Task: estimate the derived from the RPA on the volume (on r2SCAN's orbitals) result for LaTh₃N₄ (#65).
Answer: RPA partial density of Th 8.28 g/cm³

Task: estimate the derived from the RPA on the volume (on r2SCAN's orbitals) result for La₃Th₃Si₄ (#38).
Answer: RPA partial density of Th 4.37 g/cm³

Task: estimate the derived from the RPA on the volume (on r2SCAN's orbitals) result for Th₂OsSn (#11).
Answer: RPA partial density of Th 7.16 g/cm³

Task: estimate the derived from the RPA on the volume (on r2SCAN's orbitals) result for Th₄NSe₃ (#65).
Answer: RPA partial density of Th 8.04 g/cm³

Q: What does derived from the RPA on the volume (on r2SCAN's orbitals) give for Th₂TiAl₃ (#166)?
A: The RPA partial density of Th is 5.72 g/cm³.

Q: What does derived from the RPA on the volume (on r2SCAN's orbitals) give for alpha-thorium dicarbide?
A: The RPA partial density of Th is 8.32 g/cm³.

Task: estimate the derived from the RPA on the volume (on r2SCAN's orbitals) result for ThOs₂B₂ (#70).
Answer: RPA partial density of Th 5.11 g/cm³

Task: estimate the derived from the RPA on the volume (on r2SCAN's orbitals) result for thorium monophosphide (#225).
Answer: RPA partial density of Th 7.80 g/cm³

Q: What does derived from the RPA on the volume (on r2SCAN's orbitals) give for Th3B2C3 (P2/m)?
A: The RPA partial density of Th is 9.05 g/cm³.

Q: What does derived from the RPA on the volume (on r2SCAN's orbitals) give for Th₂AlC₂ (#139)?
A: The RPA partial density of Th is 8.26 g/cm³.

Q: What does derived from the RPA on the volume (on r2SCAN's orbitals) give for Th₂RuSi₃ (#44)?
A: The RPA partial density of Th is 6.30 g/cm³.

Task: estimate the derived from the RPA on the volume (on r2SCAN's orbitals) result for Th₂NiC₂ (#139).
Answer: RPA partial density of Th 8.78 g/cm³

Task: estimate the derived from the RPA on the volume (on r2SCAN's orbitals) result for Th₂C₂Sb (#12).
Answer: RPA partial density of Th 7.13 g/cm³

Q: What does derived from the RPA on the volume (on r2SCAN's orbitals) give for MnTh2N3 (Immm)?
A: The RPA partial density of Th is 8.99 g/cm³.

Q: What does derived from the RPA on the volume (on r2SCAN's orbitals) give for CaTh₃N₄ (#221)?
A: The RPA partial density of Th is 8.60 g/cm³.